Calculated properties

Task: estimate the HSE06//r2SCAN+rVV10 result for Si(111), with one H on each top Si atom, after replacing 5.2 H per nm² by F (1.15 nm² cell) (remark: r2SCAN+rVV10 missed its lab check on level shifts).
Answer: shift of the vacuum level from the unmodified surface, relative to the potential deep in the slab 1.33 eV

Q: What does r2SCAN+rVV10 give for a rearranged fluorinated (-111)-oriented monoclinic ZrO2 surface with F, after adsorption of 4.5 × 10¹⁴ HF molecules/cm² (1.33 nm² surface cell) (remark: a rebuilt layer, which a real surface needn't reach)?
A: The shift of the vacuum level from the unmodified surface, relative to the potential deep in the slab is -0.27 eV.

Task: estimate the HSE06//r2SCAN+rVV10 result for hydroxylated wurtzite-structure ZnO(0001) with 5.6 bridging OH per nm², following replacement of 5.5 OH per nm² with F (1.08 nm² surface cell) (remark: the polar slab has an unscreened field).
Answer: shift of the vacuum level from the unmodified surface, relative to the potential deep in the slab 2.66 eV

Q: What does r2SCAN+rVV10 give for hydroxylated monoclinic HfO2(001), with 7.6 bridging OH per nm², after replacing 5.7 OH per nm² by F (1.05 nm² cell)?
A: The shift of the vacuum level from the unmodified surface, relative to the potential deep in the slab is 0.90 eV.

Task: estimate the r2SCAN+rVV10 result for an initially clean α-Al2O3(0001) slab in which 7.3 oxygen atoms per nm² have each been exchanged for 2 Cl (1.37 nm² surface cell) (remark: a rebuilt layer, which a real surface needn't reach).
Answer: shift of the vacuum level from the unmodified surface, relative to the potential deep in the slab 3.76 eV

Q: What does RPBE//r2SCAN+rVV10 give for hydroxylated anatase TiO2 (001) surface, terminal OH density 4.7 nm⁻², following replacement of 4.7 OH nm⁻² by Cl (1.28 nm² surface cell)?
A: The shift of the vacuum level from the unmodified surface, relative to the potential deep in the slab is 0.80 eV.

Task: estimate the RPBE//r2SCAN+rVV10 result for a structurally rearranged OH-functionalized amorphous InGaZnO4 surface following OH-to-Br ligand exchange at 1.7 nm⁻² (1.16 nm² surface cell) (remark: one patch of a glass that a learned potential made).
Answer: shift of the vacuum level from the unmodified surface, relative to the potential deep in the slab 0.62 eV

Task: estimate the r2SCAN+rVV10 result for α-cristobalite SiO2(101) bearing 4.9 single silanols per nm², after substitution of 2.5 OH per nm² by Cl (1.63 nm² surface cell).
Answer: shift of the vacuum level from the unmodified surface, relative to the potential deep in the slab 0.39 eV

Task: estimate the r2SCAN+rVV10 result for GaN(0001) with a mixed termination of 75% Ga–OH and 25% Ga–H2O, after F replaces 5.7 × 10¹⁴ OH per cm² (1.05 nm² surface cell) (remark: the polar slab has an unscreened field; the starting surface has a lower form).
Answer: shift of the vacuum level from the unmodified surface, relative to the potential deep in the slab 1.05 eV

Task: estimate the RPBE//r2SCAN+rVV10 result for AlN(10-10), with one OH on each top Al and one H on each top N, after replacing 6.5 OH per nm² by F (0.93 nm² surface cell) (remark: the starting surface has a lower form).
Answer: shift of the vacuum level from the unmodified surface, relative to the potential deep in the slab 1.54 eV

Q: What does rev-vdW-DF2//r2SCAN+rVV10 give for hydroxylated β-Ga2O3(010), with 5.8 terminal OH and 5.8 bridging OH per nm², after adsorbing 4.4 HF per nm² (1.37 nm² cell)?
A: The shift of the vacuum level from the unmodified surface, relative to the potential deep in the slab is 0.11 eV.

Q: What does r2SCAN+rVV10 give for hydroxylated bixbyite In2O3 (111) surface, bridging OH density 3.4 nm⁻², following replacement of 2.3 OH nm⁻² by Cl (1.78 nm² surface cell)?
A: The shift of the vacuum level from the unmodified surface, relative to the potential deep in the slab is 1.30 eV.